crystal & symmetry & functional & volume per atom [Å^3/atom] \\
\hline
SrLu2ZnO5 & Cmcm & r²SCAN & 13.4 \\